Calculated properties

| formula | symmetry | system | method | remark | result | measured |
|---|---|---|---|---|---|---|
| orthorhombic Cd1 Pb1 Sn1 Te3(0 1 0) surface | #44 | 9.4 Å film | DFT (PBEsol) | - | electron affinity 4.21 eV | - |
| orthorhombic molybdenum diphosphide | #36 | silver replacing molybdenum, 1 in 12 | rev-vdW-DF2 | doubtful: it includes the strain energy of another functional's geometry | substitution energy 3.95 eV | - |
| orthorhombic Cr2 O4 Ti1 | #70 | neutral vacant chromium site, 28-atom cell | HSE06 hybrid DFT | - | calculated widest gap near the Fermi level 1.945 eV; calculated gap between filled and empty levels 1.945 eV; net spin moment of the cell 2 μB; largest spin moment on one atom 3.198 μB | - |
| tetragonal Ni1 Sn3 Sr1 | #107 | - | rev-vdW-DF2 | - | density of states within about 0.4 eV of the Fermi level 0.361 states/eV per atom | - |
| orthorhombic Au1 Hf2 Pd2 | #63 | - | PET-MAD-S 1.6 (machine-learned potential) | doubtful | shear modulus (Hill average) 50.72 GPa; Young's modulus (Hill average) 136.5 GPa; Poisson's ratio (Hill average) 0.345; longitudinal speed of sound in a polycrystal 3.882 km/s; transverse speed of sound in a polycrystal 1.888 km/s; elastic Debye temperature 241.4 K | - |
| monoclinic Ag1 Fe1 O8 S2 | #12 | titanium replacing iron, 1 in 4 | r2SCAN meta-GGA | not the ground state | net spin moment of the cell 14 μB; largest spin moment on one atom 3.949 μB | - |
| γ′-gallium monoselenide | #166 | 2D sheet, 3 layers | HSE06+D3 | - | ionization potential 5.86 eV | GaSe (phase not stated): ionisation energy 5.4 eV |
| tetragonal In1 Mg1 Pt1 | #107 | - | DFT-LDA | - | calculated band gap 0.00 eV | - |
| S1 Se1 Sn1 | - | 2D sheet | r2SCAN meta-GGA | - | electron affinity 5.20 eV | - |
| Pt5SnSb | P4/mmm | Cd substituting for Sb, 1 in 4 | DFT (PBEsol) | - | substitution energy 0.42 eV | - |
| orthorhombic Ag1 Al5 Co2 Ni1 Rh1 | #38 | - | MACE-MPA-0 (machine-learned potential) | - | volume 13.0 Å³ per atom | - |
| Ba2Pd3AuSn4 | P-4m2 | neutral Sn vacancy (site 2 of 3), 30-atom cell | optB88-vdW | - | density of states within about 0.4 eV of the Fermi level 0.566 states/eV per atom | - |
| LaIr2In2 | I4/mmm | (100) surface, 6.4 Å film | HSEsol+SOC | doubtful: it includes the strain energy of another functional's geometry | surface energy 1.34 J/m² | - |
| orthorhombic Au3 Bi1 In2 | #63 | - | r2SCAN meta-GGA | doubtful: it includes the strain energy of another functional's geometry | energy of formation -0.19 eV per atom | - |
| rock-salt cadmium monosulfide | - | tellurium replacing cadmium, 1 in 16 | DFT (PBEsol) | - | calculated gap between filled and empty levels 0.000 eV | - |
| tetragonal Pd1 Ta1 Zn2(1 1 0) surface | #123 | 6.1 Å film | HSE12 | doubtful: the k-mesh, or the interpolation on it, may be too coarse | density of states within about 0.2 eV of the Fermi level 0.521 states/eV per atom | - |
| monoclinic Cd1 Pb3 S2 Te2 | #6 | silver replacing cadmium, 1 in 4 | HSE06 hybrid DFT | doubtful: it includes the strain energy of another functional's geometry | substitution energy 1.20 eV | - |
| Rb2PdF3Cl | Amm2 | (110) surface, 7.1 Å film | HSE06 hybrid DFT | - | calculated band gap 4.02 eV | - |
| monoclinic Pt2 Se10 Ta2 Ti1 | #8 | - | rVV10 | - | volume 22.7 Å³ per atom | - |
| alpha-SnO | P4/nmm | Lu substituting for Sn, 1 in 16 | rVV10 | - | density of states within about 0.4 eV of the Fermi level 0.118 states/eV per atom | - |
| monoclinic Hf1 Ni2 Te3 | #12 | - | HSE12 | - | density of states within about 0.4 eV of the Fermi level 0.450 states/eV per atom | - |
| monoclinic Mg5 Pt2(0 0 1) surface | #15 | 3.7 Å film | r2SCAN meta-GGA | - | mean distance to the nearest neighbour 2.578 Å; distance between the film's outermost nuclei 3.748 Å; shortest distance between two atoms 2.490 Å | - |
| monoclinic F12 Li4 Nb1 Sn1 | #12 | - | DFT (PBEsol) | - | volume 10.8 Å³ per atom | - |
| monoclinic ordered Na₀.₇₅Li₀.₂₅O | #8 | - | AM05 | doubtful | hole mass (harmonic mean over directions) 3.697 m_e | - |
| tetragonal Cu2 P1 S4 | #121 | arsenic replacing phosphorus, 1 in 8 | DFT (PBEsol) | - | density of states within about 0.4 eV of the Fermi level 0.653 states/eV per atom | - |
| trigonal Al1 Hf2 Ni4 Zn1 | #164 | - | r2SCAN+rVV10 | doubtful: it includes the strain energy of another functional's geometry | energy of formation -0.53 eV per atom | - |
| hexagonal Ag4 Pd1 Sr1 | #187 | platinum replacing palladium, 1 in 6 | r2SCAN meta-GGA | - | density of states within about 0.4 eV of the Fermi level 0.286 states/eV per atom | - |
| tetragonal Bi3 Mg4 Rb1 | #123 | neutral magnesium self-interstitial, 32-atom cell | mBJ | - | calculated widest gap near the Fermi level 0.530 eV; calculated gap between filled and empty levels 0.000 eV | - |
| monoclinic Mo1 S3 Se1 V1 | #6 | 2D sheet, 1 layer | HSE06+D3(BJ) | doubtful | work function 6.08 eV | - |
| orthorhombic As1 Ca1 Li1(0 0 1) surface | #62 | 7.8 Å film | DFT-LDA | - | electron affinity 2.20 eV | - |
| CaSb2F12 | P-1 | - | r2SCAN+rVV10 | - | energy of formation -2.88 eV per atom | - |
| orthorhombic La3 O6 Sc1 | #38 | neutral vacant lanthanum site (site 2 of 2), 30-atom cell | r2SCAN+D3(BJ)-ATM | - | largest spin moment on one atom 0.591 μB | - |